Pb₂SSe (space group #166), v_Se× center, 52-atom simulation cell, with respect to the elemental phases by r2SCAN (remark: doubtful: it includes the strain energy of another functional's geometry) → formation energy E_f 2.35 eV
PtTiSiGe (space group #31), (100) surface, 3.7 Å slab by PBE → ionization energy 4.14 eV
Ga₅N₂SbAs₂ (space group #1) by optB88-vdW → calculated band-gap energy 0.00 eV
zinc blende aluminium nitride, (110) surface, 10.8 Å slab by revPBE+D3(BJ) → ionization energy 5.39 eV; vs measured: AlN (P63mc): ionisation energy 9.5 eV (air-exposed epitaxial film, unchanged after sputter and anneal, synchrotron ARUPS)
CaCO (space group #107), (100) surface, 3.6 Å slab by PBE+D3 → E_vac − EF 3.03 eV
β-trisilicon tetranitride, O_N center (site 2 of 2), 1/16 substitution by PBEsol (remark: doubtful) → net spin magnetisation per cell 0.100 μB, max. atomic spin moment ms 0.009 μB
Ni (space group Fm-3m), (110) surface, 6.2 Å film by MEAM (force field) → surface energy γ 2.18 J/m^2; vs measured: Ni (Fm-3m): mean surface energy 2.28 J/m²
Na₃PN₂O₆ (space group #44), (010) surface, 15.7 Å slab by optB86b-vdW (remark: doubtful: it includes the strain energy of another functional's geometry) → surface energy γ 0.33 J/m^2